First-principles data

Crystal & Symmetry & Case & Method & Remark & Result \\
\hline
TlI$_2$ & P2$_1$/c, monoclinic & - & r²SCAN+rVV10 & - & calculated band gap 1.37 eV \\
AlGa$_3$As$_4$ & P3m1, trigonal & carriers: electrons, level: amset-hse06, length: 16, thickness: 5, oxide: 1, gates: 2, supply: 0.7, off: -8 & hybrid DFT (HSE06) & - & subthreshold swing of the n-type transistor 67 mV per decade; drain-induced barrier lowering of the n-type transistor 42 mV/V; mobility of electrons along the channel 2920 cm²/(V s); rate at which polar phonons scatter the channel's electrons 5.5 per ps \\
Ti$_8$Si & I4/mmm, tetragonal & - & DFT (r2SCAN) & - & width of the hyperbolic range of photon energy 0.00 eV; chroma C* 2; lightness L* 77; redness a* 2; yellowness b* -1; least plasma energy over polarisations 2.83 eV \\
SnBe$_2$GeP$_4$(101) surface & I$\bar{4}$, tetragonal & - & DFT (r2SCAN) & - & surface energy 1.05 J/m2 \\
MnTi2O5 & C2/c & - & HSE06, on the structure from r²SCAN & - & electronic permittivity 5.46 \\
Ni$_4$O$_5$ & R$\bar{3}$m, rhombohedral & - & r²SCAN+U & - & magnetic moment 0.00 μB/atom \\
GaCa$_3$O & Pm$\bar{3}$m, cubic & - & DFT (r2SCAN) & - & volume 21.7 Å³/atom \\
AlWTi$_2$ & P4/mmm, tetragonal & - & DFT (r2SCAN) & - & shear modulus 80 GPa; Young's modulus 204 GPa \\
NiCl$_2$O$_6$ & P2$_1$, monoclinic & - & r²SCAN+U & the magnetic order is undecided & largest atomic moment 1.72 μB; magnetisation 0.19 T; lead of parallel spins over the best other order -1 meV per magnetic atom \\
IrKO$_2$(0001) surface & P6$_3$/mmc, hexagonal & - & DFT (r2SCAN) & - & work function 2.00 eV \\
scheelite-type WPbO$_4$ & - & temperature: 300 & DFT (PBEsol) & - & lattice thermal conductivity in its best direction at 300 K by the Boltzmann equation in PBEsol 1.46 W/(m K); mean lattice thermal conductivity with one isotope of each element at 300 K by the Boltzmann equation in PBEsol 1.42 W/(m K); share of the heat-carrying phonons' scattering that is by four-phonon collisions at 300 K by the Boltzmann equation in PBEsol 14.1 %; free path beyond which half of the heat is carried at 300 K by the Boltzmann equation in PBEsol 4.8 nm; lattice thermal conductivity along a at 300 K by the Boltzmann equation in PBEsol 1.46 W/(m K); lattice thermal conductivity along b at 300 K by the Boltzmann equation in PBEsol 1.46 W/(m K) \\
Sc3Zn2Al6Ge & Pmmm & (010) surface & DFT (PBEsol) & - & surface energy 1.38 J/m2 \\
CdHg$_2$S$_3$ & C2, monoclinic & - & hybrid DFT (HSE06) & - & volume 25.6 Å³/atom \\
Sc$_4$Te$_4$Se & C2/m, monoclinic & - & Eliashberg theory (on r²SCAN's linear response, with PBEsol's spin-orbit correction) & - & product of λ and the phonons' mean square energy in r2SCAN, with any correction for spin-orbit coupling 110 meV²; logarithmic mean energy of the phonons that couple in r2SCAN, with any correction for spin-orbit coupling 14.5 meV \\
ZnSb$_2$ & P4$_1$2$_1$2, tetragonal & temperature: 300 & Boltzmann equation in r²SCAN & - & mean lattice thermal conductivity at 300 K by the Boltzmann equation in r2SCAN 6.44 W/(m K); lattice thermal conductivity in its worst direction at 300 K by the Boltzmann equation in r2SCAN 5.20 W/(m K); ratio of the best direction's lattice thermal conductivity to the worst's at 300 K by the Boltzmann equation in r2SCAN 1.36; mean width of the phonons, as a share of their frequency, at 300 K by the Boltzmann equation in r2SCAN 0.78 %; share of the lattice thermal conductivity that is tunnelling between modes at 300 K by the Boltzmann equation in r2SCAN 1.51 % \\
Ti$_3$Sc$_2$O$_9$ & Cc, monoclinic & - & hybrid DFT (HSE06) & - & calculated least direct gap 4.56 eV \\